DFT results

With WC, we obtain for VPO5 (P4_2/mbc) (-1% axial strain in the [001] direction) an electron effective mass of 2.52 electron masses.

Calculations on Pb6SnSTe6 (R3m) with DFT (PBEsol) (remark: doubtful) yield an electron effective mass of 0.12 electron masses.